Computed values

According to LAK on r2SCAN geometries, 3C-SiC (space group F-43m) doped with 1.5×10²¹ cm⁻³ Cd occupying 3.12% of the C sites (periodically doped with neutral impurities, r2SCAN cell parameters from before doping, excluding SOC) (remark: not checked against measurements) has a theoretical bandgap of the undoped material of 2.134 eV.
According to DFT-r2SCAN, Si3Ge (P-4m2) with As on 0.521% of the Si sites (1.9×10²⁰ cm⁻³) (ordered alloy, periodic array of neutral dopants, site beside 2 Si and 2 Ge, at the undoped r2SCAN lattice, site symmetry mm2, no spin-orbit coupling) (remark: not checked against measurements) has a theoretical bandgap of the undoped material of 0.553 eV.
According to DFT-r2SCAN, Se-site-doped ZnSe (F-43m) with 3.4×10²⁰ P atoms per cm³ (1.56% of that sublattice) (periodically doped with neutral impurities, r2SCAN cell parameters from before doping, excluding SOC) (remark: not checked against measurements) has a theoretical bandgap of the undoped material of 1.850 eV.
At the HSE06 on r2SCAN geometries level, silicon (space group Fd-3m) substitutionally doped with manganese to 7.7×10²⁰ atoms/cm³ (1.56 atomic percent) (regular array of uncharged dopant atoms, r2SCAN-optimized cell of the undoped host, site point group -43m, spin-orbit effects omitted) (remark: not checked against measurements) shows a theoretical bandgap of the undoped material of 1.142 eV.
At the TASK on r2SCAN geometries level, 4H-SiC (P63mc) doped with selenium to 3.0×10²¹ cm⁻³ (6.25% of the silicon sites) (dopants: neutral and periodic, site: quasi-cubic, neighbors: 4 C, lattice: undoped r2SCAN, site symmetry: m, SOC: off) (remark: not checked against measurements) shows a theoretical bandgap of the undoped material of 2.955 eV.
According to HSE06 on r2SCAN geometries, 3C-SiC (space group F-43m) doped with 3.0×10²¹ cm⁻³ Be occupying 6.25% of the Si sites (regular array of uncharged dopant atoms, r2SCAN-optimized cell of the undoped host, site point group -43m, spin-orbit effects omitted) (remark: not checked against measurements) has a theoretical bandgap of the undoped material of 2.223 eV.
At the LAK on r2SCAN geometries level, silicon-doped InAlP2 (P-4m2) containing 3.4×10²⁰ cm⁻³ of substitutional Si_In (3.12% of that sublattice) (ordered alloy, neutral dopants in a periodic supercell, undoped r2SCAN lattice parameters, without SOC) (remark: not checked against measurements) shows a theoretical bandgap of the undoped material of 2.322 eV.
According to LAK on r2SCAN geometries, zinc-doped InAlP2 (P-4m2) containing 6.8×10²⁰ cm⁻³ of substitutional Zn_In (6.25% of that sublattice) (ordered alloy, neutral dopants in a periodic supercell, undoped r2SCAN lattice parameters, without SOC) (remark: not checked against measurements) has a theoretical bandgap of the undoped material of 2.325 eV.
According to LAK on r2SCAN geometries, InSb (F-43m) with Si on 6.25% of the In sites (9.0×10²⁰ cm⁻³) (periodic array of neutral dopants, at the undoped r2SCAN+rVV10 lattice, no spin-orbit coupling) (remark: not checked against measurements) has a theoretical bandgap of the undoped material of 0.347 eV.
According to HSE06 on r2SCAN geometries, Be-substituted Ge (Fd-3m, dopant site fraction 3.12%, dopant density 1.4×10²¹ cm⁻³) (non-SOC calculation, ordered array of neutral impurities, host at its undoped r2SCAN lattice constants, conduction band edge defined at L) (remark: not checked against measurements; the band edge that is followed isn't the host's outermost in this method) has a theoretical bandgap of the undoped material of 0.733 eV.
According to LAK on r2SCAN geometries, cadmium-doped GaAlAs2 (P-4m2) containing 6.8×10²⁰ cm⁻³ of substitutional Cd_Ga (6.25% of that sublattice) (ordered alloy, neutral dopants in a periodic supercell, undoped r2SCAN lattice parameters, without SOC) (remark: not checked against measurements) has a theoretical bandgap of the undoped material of 1.811 eV.
According to HSE06 on r2SCAN geometries, InGaZnO4 (R3m) with B on 11.1% of the In sites (1.4×10²¹ cm⁻³) (crystal with Ga and Zn in separate layers, periodic array of neutral dopants, at the undoped r2SCAN lattice, site symmetry m, no spin-orbit coupling) (remark: not checked against measurements) has a theoretical bandgap of the undoped material of 2.995 eV.
According to DFT-r2SCAN, wurtzite CdS, space group P6₃mc (No. 186), doped with I at 1.39% of the S sites (2.8×10^20 cm^-3) (periodic doping, neutral charge state, lattice vectors held at pristine r2SCAN+rVV10 values, SOC off) (remark: not checked against measurements) has a theoretical bandgap of the undoped material of 1.659 eV.
According to TASK on r2SCAN geometries, orthorhombic Pmc2₁ MgZnO2 with Zr at 2.6×10²¹ cm⁻³ on 12.5% of Mg sites (ordered alloy host, neutral periodic dopants, undoped r2SCAN lattice kept, Wyckoff site symmetry m, no SOC) (remark: not checked against measurements) has a theoretical bandgap of the undoped material of 3.776 eV.
At the HSE06 on r2SCAN geometries level, 4H-SiC (P63mc) with Cd on 6.25% of the Si sites (3.0×10²¹ cm⁻³) (periodic array of neutral dopants, site beside 4 C (hexagonal), at the undoped r2SCAN lattice, site symmetry 3m, no spin-orbit coupling) (remark: not checked against measurements) shows a theoretical bandgap of the undoped material of 3.137 eV.
According to TASK on r2SCAN geometries, BAs (F-43m) with Te on 3.12% of the As sites (1.1×10²¹ cm⁻³) (periodic array of neutral dopants, at the undoped r2SCAN lattice, no spin-orbit coupling) (remark: not checked against measurements) has a theoretical bandgap of the undoped material of 1.574 eV.